beta-silicon nitride, point defect Ge(Si)
functional: DD-RSH-CAM
distance from the Ge atom to its nearest neighbour, N (charge -4): 2.03 Å
displacement of the Ge atom from the lattice site (charge -4): 1.96 Å